PBEsol predicts that InPdCu (No. 12) has a bulk elastic modulus of 138 GPa. SCAN gives ZrGe (No. 63) (+3% (001) biaxial strain) a mean atomic volume of 19.3 Å^3/atom. HLE17 predicts that BeO (I4/m) has a calculated band-gap energy of 8.18 eV. Measurements on BeO (P63mc) find a band gap of 10.59 eV (ground-state structure, not zinc-blende). optB88-vdW predicts that Cs2TiBr4Cl2 (I4/mmm) (remark: doubtful) has a reciprocal of the direction-averaged inverse hole effective mass of 1.112 m_0. PBEsol gives Cd3MnO4 (No. 47) a net magnetization of 0.00 μ_B/atom. PET-MAD-S 1.6 (machine-learned potential) predicts that HfNb2Mo3 (Amm2) has a heat of formation of -0.03 eV per atom. PBEsol predicts that Ga5In3Sb8 (No. 160) has a bulk elastic modulus of 47 GPa. r2SCAN predicts that Li6SbO5I (No. 216) has a heat of formation of -1.84 eV per atom.